Formula	Symmetry	Theory	Result
Y6RhBr10	P-1	r²SCAN+rVV10	electron mass (at 15° from [01−1]) 5.1 m_e; electron mass (at 22° from a) 8.1 m_e; electron mass (at 14° from [111]) 15 m_e
C13H21BrN2O	P-1	r²SCAN+rVV10	electron mass (at 13° from [1−10]) 3.7 m_e; electron mass (at 14° from [011]) 8.4 m_e; electron mass (at 19° from [11−1]) 28 m_e
NbPCl10	P-1	r²SCAN+rVV10	electron mass (at 3° from b) 1.9 m_e; electron mass (at 6° from c) 5.3 m_e; electron mass (at 7° from the normal to the bc plane) 9.2 m_e
dysprosium iodate	P21/c	r²SCAN	electron mass (at 4° from a) 1.2 m_e; electron mass (along b) 2.5 m_e; electron mass (at 4° from the normal to the ab plane) 6.2 m_e
KVSe2	R-3m	r²SCAN	electron mass (in the ab plane) 2.0 m_e
LiRaYS3	Cmcm	r²SCAN	electron mass (along a) 0.32 m_e; electron mass (along b) 0.60 m_e; electron mass (along c) 0.83 m_e
C14H10ClNO6	P-1	r²SCAN+rVV10	electron mass (at 18° from the normal to the ac plane) 3.6 m_e; electron mass (at 13° from [011]) 7.4 m_e; electron mass (at 27° from a) 15 m_e
RbCrGeS3	P21/m	r²SCAN	electron mass (at 12° from [101]) 0.70 m_e; electron mass (along b) 1.2 m_e; electron mass (at 2° from [10−1]) 2.8 m_e
GeCPH6Cl3	P1	r²SCAN+rVV10	electron mass (at 11° from b) 0.39 m_e; electron mass (at 12° from the normal to the ab plane) 1.1 m_e; electron mass (at 3° from the normal to the bc plane) 2.2 m_e
CoMn(PO4)2	P21/m	r²SCAN+U	electron mass (along b) 1.2 m_e; electron mass (along a) 3.7 m_e
C22H24CoN4O8	P-1	r²SCAN+rVV10	electron mass (along [1−1−1]) 4.5 m_e
Na3RhF7	Cm	r²SCAN	electron mass (at 15° from the normal to the bc plane) 23 m_e
MgFe2(PO4)2	C2/c	r²SCAN+U	electron mass (along b) 4.2 m_e; electron mass (at 2° from a) 11 m_e; electron mass (at 2° from the normal to the ab plane) 29 m_e
BeInVF6	P1	r²SCAN+U+rVV10	electron mass (at 6° from [011]) 13 m_e; electron mass (at 19° from the normal to the bc plane) 35 m_e
LiMnIn2Cl5	Cmc21	r²SCAN+U+rVV10	electron mass (along a) 0.24 m_e; electron mass (along c) 0.70 m_e
CsCrBr3	C2/c	r²SCAN+U+rVV10	electron mass (along b) 2.0 m_e; electron mass (along a) 4.4 m_e
CaLaCuS3	Pnma	r²SCAN	electron mass (along b) 0.68 m_e; electron mass (along c) 1.4 m_e; electron mass (along a) 3.0 m_e
Ce2ScI6	C2/m	r²SCAN+rVV10	electron mass (along b) 0.84 m_e; electron mass (at 25° from [101]) 3.0 m_e; electron mass (at 2° from [10−1]) 30 m_e
Na3GaAs2	Ibam	r²SCAN+rVV10	electron mass (along a) 0.53 m_e; electron mass (along c) 0.60 m_e; electron mass (along b) 0.61 m_e
C10H17ON	P1	r²SCAN+rVV10	electron mass (at 3° from c) 2.3 m_e; electron mass (at 17° from a) 2.7 m_e; electron mass (at 14° from the normal to the ac plane) 4.4 m_e
YAcGeO5	C2/c	r²SCAN	electron mass (at 10° from the normal to the bc plane) 0.38 m_e; electron mass (along b) 0.40 m_e; electron mass (at 10° from c) 0.43 m_e
CsSc2F7	Cmmm	r²SCAN	electron mass (along c) 1.4 m_e; electron mass (along b) 3.6 m_e; electron mass (along a) 9.6 m_e
GeAs4Se7	P-3m1	r²SCAN+rVV10	electron mass (in the ab plane) 0.17 m_e; electron mass (along c) 2.4 m_e
AsP5	Cm	r²SCAN+rVV10	electron mass (at 16° from [101]) 0.28 m_e; electron mass (along b) 0.34 m_e; electron mass (at 3° from [10−1]) 0.71 m_e